First-principles data

| compound | symmetry | system | functional | electron effective mass [m₀] |
|---|---|---|---|---|
| GaB2N2P | P3m1 | P = 5 GPa | TASK | 0.39 |